First-principles data

According to DFT-LDA, SnSi3 (P3m1) (remark: doubtful: it includes the strain energy of another functional's geometry) has a heat of formation of 0.1 eV atom⁻¹. At the DFT-LDA level, YSc<sub>2</sub>Al<sub>2</sub>N<sub>5</sub> (yttrium scandium aluminum nitride) (R3m) shows a heat of formation of -1.9 eV atom⁻¹. According to MACE-MPA-0 (machine-learned potential), Al2GeSiO7 (Cm) has a heat of formation of -2.7 eV atom⁻¹. According to r2SCAN+D3(BJ)-ATM, In6Al (C2/m) (remark: doubtful: it includes the strain energy of another functional's geometry) has a heat of formation of 0.1 eV atom⁻¹. According to DFT (PBEsol), TiGe<sub>2</sub>O<sub>6</sub> (C2) has a heat of formation of -2.1 eV atom⁻¹. At the r2SCAN meta-GGA level, YScAl<sub>2</sub>N<sub>4</sub> (yttrium scandium aluminum nitride) (P1) (remark: doubtful: it includes the strain energy of another functional's geometry) shows a heat of formation of -1.6 eV atom⁻¹. At the r2SCAN+D3(BJ) level, ordered NbWS<sub>2.5</sub>Te<sub>1.5</sub> (Cm) (remark: doubtful: it includes the strain energy of another functional's geometry) shows a heat of formation of -0.8 eV atom⁻¹. According to DFT (PBE), C11b NbSi<sub>2</sub> (remark: doubtful: it includes the strain energy of another functional's geometry) has a heat of formation of -0.5 eV atom⁻¹. As measured, NbSi2 (P6222) has a formation enthalpy of -134.2 kJ/mol.